First-principles data

DFT (r2SCAN) gives Mg₂LaTaO₆ (space group R3̄, No. 148) (remark: doubtful) a hole mass (harmonic mean over directions) of 2.716 m_e.

r2SCAN+D3(BJ) predicts that C₁₀H₃Br₂Cl₂IN₂ (space group P1, No. 1) (remark: doubtful) has a hole mass (harmonic mean over directions) of 8.810 m_e.

vdW-DF2 gives Sn3HfO8 (space group C222) (on the lattice of Sn3GeO8) (remark: doubtful) a hole mass (harmonic mean over directions) of 3.550 m_e.

DFT-LDA gives alpha-boric oxide (remark: doubtful) a hole mass (harmonic mean over directions) of 3.606 m_e.

DFT (r2SCAN) predicts that NaBaSrO₆At (space group F4̄3m, No. 216) (remark: doubtful) has a hole mass (harmonic mean over directions) of 1.539 m_e.

DFT (PBEsol) gives CoMnF₆ (space group R3̄, No. 148) (remark: doubtful) a hole mass (harmonic mean over directions) of 2.705 m_e.

rev-vdW-DF2 gives scandium orthotantalate (space group P2₁, No. 4) (sheared by +1.5% between the [100] and [010] axes) (remark: doubtful: the cell may not be fully relaxed) a hole mass (harmonic mean over directions) of 2.916 m_e.

DFT (PBEsol) predicts that KAuSe₂O₈ (space group P1̄, No. 2) (remark: doubtful) has a hole mass (harmonic mean over directions) of 4.246 m_e and a median energy of the optical transitions of 6.980 eV.

DFT-LDA gives CaSnS₂ (space group Fd3̄m, No. 227) a hole mass (harmonic mean over directions) of 0.484 m_e.

DFT-LDA gives CsKTeSe (space group P3m1, No. 156) (uniaxial [112̄0] strain of +2.4%, laterally clamped) (remark: doubtful) a hole mass (harmonic mean over directions) of 1.289 m_e.

DFT (PBEsol) gives HfTiSi₄C₆ (space group Cm, No. 8) a hole mass (harmonic mean over directions) of 1.071 m_e and a median energy of the optical transitions of 4.348 eV.

DFT (r2SCAN) predicts that SbGaCl6 (space group C2) has a hole mass (harmonic mean over directions) of 2.972 m_e.